Simulation summary

r2SCAN+rVV10 gives CeSe2S (P21/m) a valence-band density-of-states effective mass of 6.9 m_e, an effective DOS N_v (T = 300 K) of 4.5e+20 cm⁻³ and an energy offset between the first and second valence bands of 0.00 eV.
r2SCAN+rVV10 predicts that AgSbSBr2 (Cmcm) has a valence-band density-of-states effective mass of 1.2 m_e, an effective DOS N_v (T = 300 K) of 3.5e+19 cm⁻³ and an energy offset between the first and second valence bands of 0.48 eV.